Within PBEsol on HSE06 geometries, a zinc atom occupying a gallium lattice site in GaN (charge 0, spin 1/2, about Cs symmetry, nucleus: Ga with 4 N at 1.93 to 1.96 Å, 5.0 Å from the atom with the most spin, mean of 2 alike) is found to have a ⁶⁹Ga nuclear quadrupole coupling eQV_zz/h of -5.22 MHz and a Voronoi atomic spin population ρ of 0.003 electrons.